First-principles data

Crystal & Symmetry & Case & Functional & Remark & Result & measured \\
\hline
Cl1 O4 Sb2 Yb1 & Pnc2, orthorhombic & - & r2SCAN & - & density 6.60 g/cm^3; energy relative to competing phases -29 meV per atom; E$_{coh}$ 4.55 eV/atom & - \\
NaBiTi2O6 & R3 & - & r2SCAN & - & density 5.99 g/cm^3; energy relative to competing phases 12 meV per atom; E$_{coh}$ 5.62 eV/atom & Na0.5Bi0.5TiO3 (alloy, rhombohedral perovskite, R3c): density = 6.01 g/cm³ (ceramic, X-ray density, powder XRD Rietveld) \\
CsB2F7 & Cm & - & HSE06 & - & calculated smallest direct band-gap energy E$_g$,dir 9.98 eV; density 2.59 g/cm^3; energy relative to competing phases -3 meV per atom & - \\
tetragonal SrMn$_2$N$_2$ & I4/mmm & - & r2SCAN & - & max. atomic moment 3.21 μB; saturation magnetisation μ_0M_s 0.00 T; energy of the lowest non-ferromagnetic order relative to the ferromagnetic state -591.6 meV per magnetic atom & - \\
cubic PtAlSi & F-43m & - & r2SCAN & - & formation energy per atom -0.8 eV/atom & - \\
CsLa2CuSe6 & C2/c & - & r2SCAN & - & magnetic moment 0.0 Bohr magnetons per atom & - \\
tetragonal Rb$_2$Eu$_2$OTe$_2$ & I4/mmm & - & HSE06 & - & atomic volume 34 Å³ per atom & - \\
tetragonal LiCuIn$_2$Se$_4$ & I-4 & - & r2SCAN & the crystal is unstable & exothermicity of the O$_2$ uptake reaction 3.89 eV per molecule & - \\
triclinic CuTa(BO$_3$)$_2$ & P-1 & - & HSE06 & - & atomic volume 11 Å³ per atom & - \\
Pb3Zn2F10 & Immm & no spin & r2SCAN & - & atomic volume 15 Å³ per atom & - \\
Cu3BeI5 & C222 & - & r²SCAN+rVV10 & - & formation energy per atom -0.3 eV/atom & - \\
monoclinic VGa$_3$ & C2/m & - & r2SCAN & - & atomic volume 15 Å³ per atom & - \\
orthorhombic BiTaO$_3$S & Cmcm & - & r2SCAN & - & atomic volume 18 Å³ per atom & - \\
LiEuCl3 & Pnma & - & r2SCAN & - & formation energy per atom -2.5 eV/atom & - \\
monoclinic PbBe(OH)$_4$ & P2$_1$ & compare: mixture & RPBE against the same mixture & - & RPBE energy relative to the mixture of competing phases 26 meV per atom & - \\
rhombohedral UB$_8$ & R-3m & - & PBE & - & density 7.52 g/cm^3; energy relative to competing phases 282 meV per atom; E$_{coh}$ 6.31 eV/atom; total DOS at the Fermi energy 0.66 per eV per atom & - \\